Calculated properties

compound; symmetry; method; result
SrCu(SeO3)2; C2/c; r²SCAN+U; "free path beyond which half of the heat is carried at 300 K by the Boltzmann equation in r2SCAN+U 14.4 nm; share of the heat-carrying phonons' scattering that is by four-phonon collisions at 300 K by the Boltzmann equation in r2SCAN+U 11.5 %"
tetragonal spinel cupric chromite; -; r²SCAN+U; "free path beyond which half of the heat is carried at 300 K by the Boltzmann equation in r2SCAN+U 18.1 nm; share of the heat-carrying phonons' scattering that is by four-phonon collisions at 300 K by the Boltzmann equation in r2SCAN+U 16.1 %"
tetragonal PbVO₃; -; r²SCAN+U; "free path beyond which half of the heat is carried at 300 K by the Boltzmann equation in r2SCAN+U 83.8 nm; share of the heat-carrying phonons' scattering that is by four-phonon collisions at 300 K by the Boltzmann equation in r2SCAN+U 9.0 %"
LaCrPO₆; Cc, no. 9; r²SCAN+U; "free path beyond which half of the heat is carried at 300 K by the Boltzmann equation in r2SCAN+U 14.4 nm; share of the heat-carrying phonons' scattering that is by four-phonon collisions at 300 K by the Boltzmann equation in r2SCAN+U 5.5 %"
HfV₂O₆; C2/m, no. 12; r²SCAN+U; "free path beyond which half of the heat is carried at 300 K by the Boltzmann equation in r2SCAN+U 36.7 nm; share of the heat-carrying phonons' scattering that is by four-phonon collisions at 300 K by the Boltzmann equation in r2SCAN+U 9.0 %"
V₂SiO₅; Fddd, no. 70; r²SCAN+U; "free path beyond which half of the heat is carried at 300 K by the Boltzmann equation in r2SCAN+U 19.4 nm; share of the heat-carrying phonons' scattering that is by four-phonon collisions at 300 K by the Boltzmann equation in r2SCAN+U 6.9 %"
BaCu3O4; Cmmm; r²SCAN+U; "free path beyond which half of the heat is carried at 300 K by the Boltzmann equation in r2SCAN+U 9.0 nm; share of the heat-carrying phonons' scattering that is by four-phonon collisions at 300 K by the Boltzmann equation in r2SCAN+U 8.3 %"
chromium(IV) oxide; Pnma, no. 62; r²SCAN+U; "free path beyond which half of the heat is carried at 300 K by the Boltzmann equation in r2SCAN+U 54.3 nm; share of the heat-carrying phonons' scattering that is by four-phonon collisions at 300 K by the Boltzmann equation in r2SCAN+U 3.6 %"
Mn₃O₂F₄; P4₂/mnm, no. 136; r²SCAN+U; "free path beyond which half of the heat is carried at 300 K by the Boltzmann equation in r2SCAN+U 19.5 nm; share of the heat-carrying phonons' scattering that is by four-phonon collisions at 300 K by the Boltzmann equation in r2SCAN+U 7.4 %"
monoclinic gadolinium molybdate; -; r²SCAN+U; "free path beyond which half of the heat is carried at 300 K by the Boltzmann equation in r2SCAN+U 4.3 nm; share of the heat-carrying phonons' scattering that is by four-phonon collisions at 300 K by the Boltzmann equation in r2SCAN+U 19.0 %"
AgFeV₂O₇; P1̄, no. 2; r²SCAN+U; "free path beyond which half of the heat is carried at 300 K by the Boltzmann equation in r2SCAN+U 2.1 nm; share of the heat-carrying phonons' scattering that is by four-phonon collisions at 300 K by the Boltzmann equation in r2SCAN+U 24.9 %"
MgMo₂O₄; Fd3̄m, no. 227; r²SCAN+U; "free path beyond which half of the heat is carried at 300 K by the Boltzmann equation in r2SCAN+U 166.7 nm; share of the heat-carrying phonons' scattering that is by four-phonon collisions at 300 K by the Boltzmann equation in r2SCAN+U 19.0 %"
spinel magnesium ferrite; -; r²SCAN+U; "free path beyond which half of the heat is carried at 300 K by the Boltzmann equation in r2SCAN+U 146.4 nm; share of the heat-carrying phonons' scattering that is by four-phonon collisions at 300 K by the Boltzmann equation in r2SCAN+U 4.9 %; rise in the lattice thermal conductivity in r2SCAN+U at 300 K with one isotope of each element 0.58 %"
NiV₃O₈; P1, no. 1; r²SCAN+U; "free path beyond which half of the heat is carried at 300 K by the Boltzmann equation in r2SCAN+U 32.4 nm; share of the heat-carrying phonons' scattering that is by four-phonon collisions at 300 K by the Boltzmann equation in r2SCAN+U 6.0 %"
LaBi3Ni4O12; P1; r²SCAN+U; "free path beyond which half of the heat is carried at 300 K by the Boltzmann equation in r2SCAN+U 18.6 nm; share of the heat-carrying phonons' scattering that is by four-phonon collisions at 300 K by the Boltzmann equation in r2SCAN+U 14.3 %"
Li₄NiSb₂O₈; P2₁/c, no. 14; r²SCAN+U; "free path beyond which half of the heat is carried at 300 K by the Boltzmann equation in r2SCAN+U 39.7 nm; share of the heat-carrying phonons' scattering that is by four-phonon collisions at 300 K by the Boltzmann equation in r2SCAN+U 5.0 %"
SrV₂O₅; Pmmn, no. 59; r²SCAN+U; "free path beyond which half of the heat is carried at 300 K by the Boltzmann equation in r2SCAN+U 29.3 nm; share of the heat-carrying phonons' scattering that is by four-phonon collisions at 300 K by the Boltzmann equation in r2SCAN+U 6.0 %"
Li₂Ni₃AlO₆; C2, no. 5; r²SCAN+U; "free path beyond which half of the heat is carried at 300 K by the Boltzmann equation in r2SCAN+U 48.2 nm; share of the heat-carrying phonons' scattering that is by four-phonon collisions at 300 K by the Boltzmann equation in r2SCAN+U 8.0 %"
Li₂CoO₂; P3̄m1, no. 164; r²SCAN+U; "free path beyond which half of the heat is carried at 300 K by the Boltzmann equation in r2SCAN+U 28.0 nm; share of the heat-carrying phonons' scattering that is by four-phonon collisions at 300 K by the Boltzmann equation in r2SCAN+U 7.2 %"
V2SiO4; Fd-3m; r²SCAN+U; "free path beyond which half of the heat is carried at 300 K by the Boltzmann equation in r2SCAN+U 90.2 nm; share of the heat-carrying phonons' scattering that is by four-phonon collisions at 300 K by the Boltzmann equation in r2SCAN+U 3.7 %"
SrMgCr(PO₄)₂; P1̄, no. 2; r²SCAN+U; "free path beyond which half of the heat is carried at 300 K by the Boltzmann equation in r2SCAN+U 13.7 nm; share of the heat-carrying phonons' scattering that is by four-phonon collisions at 300 K by the Boltzmann equation in r2SCAN+U 22.2 %"
spinel cobalt(II) chromite; -; r²SCAN+U; "free path beyond which half of the heat is carried at 300 K by the Boltzmann equation in r2SCAN+U 199.5 nm; share of the heat-carrying phonons' scattering that is by four-phonon collisions at 300 K by the Boltzmann equation in r2SCAN+U 3.3 %; share of the lattice thermal conductivity in r2SCAN+U at 300 K that is left in grains of 50 nm 28.4 %"
Ni3O4; Cmmm; r²SCAN+U; "free path beyond which half of the heat is carried at 300 K by the Boltzmann equation in r2SCAN+U 59.2 nm; share of the heat-carrying phonons' scattering that is by four-phonon collisions in r2SCAN+U at 300 K 3.48 %"
sodium manganese trichloride; R3̄, no. 148; r²SCAN+U; "free path beyond which half of the heat is carried at 300 K by the Boltzmann equation in r2SCAN+U 11.5 nm; share of the heat-carrying phonons' scattering that is by four-phonon collisions at 300 K by the Boltzmann equation in r2SCAN+U 11.0 %"
Ba4Mn3O10; Cmce; r²SCAN+U; "free path beyond which half of the heat is carried at 300 K by the Boltzmann equation in r2SCAN+U 21.8 nm; share of the heat-carrying phonons' scattering that is by four-phonon collisions at 300 K by the Boltzmann equation in r2SCAN+U 10.0 %"
RaCr₂O₆; Cmcm, no. 63; r²SCAN+U; "free path beyond which half of the heat is carried at 300 K by the Boltzmann equation in r2SCAN+U 4.6 nm; share of the heat-carrying phonons' scattering that is by four-phonon collisions at 300 K by the Boltzmann equation in r2SCAN+U 13.8 %"
Ni₂FeTi₃(PO₄)₆; R3, no. 146; r²SCAN+U; "free path beyond which half of the heat is carried at 300 K by the Boltzmann equation in r2SCAN+U 41.9 nm; share of the heat-carrying phonons' scattering that is by four-phonon collisions at 300 K by the Boltzmann equation in r2SCAN+U 11.2 %"
spinel CoFe2O4; Fd-3m; r²SCAN+U; "free path beyond which half of the heat is carried at 300 K by the Boltzmann equation in r2SCAN+U 164.3 nm; share of the heat-carrying phonons' scattering that is by four-phonon collisions at 300 K by the Boltzmann equation in r2SCAN+U 4.7 %"
Sr₂Cu(SeO₃)₃; P1̄, no. 2; r²SCAN+U; "free path beyond which half of the heat is carried at 300 K by the Boltzmann equation in r2SCAN+U 17.0 nm; share of the heat-carrying phonons' scattering that is by four-phonon collisions at 300 K by the Boltzmann equation in r2SCAN+U 12.6 %"
AgCrO4; P-1; r²SCAN+U; "free path beyond which half of the heat is carried at 300 K by the Boltzmann equation in r2SCAN+U 12.7 nm; share of the heat-carrying phonons' scattering that is by four-phonon collisions at 300 K by the Boltzmann equation in r2SCAN+U 22.2 %; share of the lattice thermal conductivity in r2SCAN+U at 300 K that is left in grains of 50 nm 76.2 %"
barium hypomanganate; R3̄m, no. 166; r²SCAN+U; "free path beyond which half of the heat is carried at 300 K by the Boltzmann equation in r2SCAN+U 2.4 nm; share of the heat-carrying phonons' scattering that is by four-phonon collisions at 300 K by the Boltzmann equation in r2SCAN+U 34.8 %"
Mg₁₁Mn₂O₁₃; Immm, no. 71; r²SCAN+U; "free path beyond which half of the heat is carried at 300 K by the Boltzmann equation in r2SCAN+U 40.4 nm; share of the heat-carrying phonons' scattering that is by four-phonon collisions at 300 K by the Boltzmann equation in r2SCAN+U 6.6 %"